Formula; Space group; Case; Theory; Remark; Result
alpha-quartz SiO2; P3221; Ge on Si's site next to interstitial Li, charge 0, spin 1/2, about C1 symmetry, nucleus: Li with 4 O at 1.83 to 2.00 Å and 1 Si at 2.58 Å, part of the defect, 2.75 Å from the atom with the most spin; HSE06; this charge is never the stable one; "principal ⁷Li hyperfine value (smallest in size) -0.25 MHz; principal ⁷Li hyperfine value (middle in size) -1.18 MHz; principal ⁷Li hyperfine value (largest in size) 2.49 MHz"
Ge(100)-(2×1), with one H on each dimer atom; -; "etch step (*Ge)GeF3 + HF(g) + NH3(g) → *GeH + GeF4(g) + NH3(g) (HF breaking the last Ge-Ge back bond, with NH3 as the proton's relay; once the site has reacted with 2 HF), 1.28 nm² cell"; RPBE//r²SCAN+rVV10; "r2SCAN+rVV10 missed its lab check on barriers; a higher saddle may lie on the way; the saddle covers only part of the step"; "activation barrier (from an intermediate) 1.05 eV; transition-state energy (relative to the separated reactants) 0.73 eV; overall barrier (largest rise from any state to a later one, desorption included) 1.05 eV"